Computed values

* SiC [No. 186], substitutional Nb on the Si site at the C core of the basal 90° Shockley partial dislocation, 4H polytype, Burgers vector 1/3⟨1-100⟩, line along ⟨11-20⟩, glide plane (0001), core structure: glide set, with the single-period reconstruction, one defect per 12.3 Å of line: DFT (r2SCAN) nearest-neighbor distance of Nb at the dislocation core, charge state 0 1.93 Å, Löwdin atomic charge of Nb at the dislocation core (defect charge state 0) 1.14 e, Hirshfeld magnetic moment of Nb at the dislocation core in charge state 0 0.07 μ_B, distance of the lowest-energy site from the dislocation core centre, charge state 0 1.5 Å, excess Voronoi volume of its most stable site in the clean dislocation core, for charge state 0 2.1 %
* Pt [No. 225], substitutional Nb on the Pt site at the 1/2⟨110⟩ 60° dislocation, Burgers vector 1/2⟨110⟩, line along ⟨110⟩, glide plane (111), one defect per 8.3 Å of line: DFT (PBEsol) shortest bond length of Nb at the dislocation core 2.68 Å, Löwdin charge on Nb at the dislocation core 0.26 e, distance of the lowest-energy site from the dislocation core centre 4.8 Å, Voronoi excess volume of its most favourable core site before segregation 2.7 %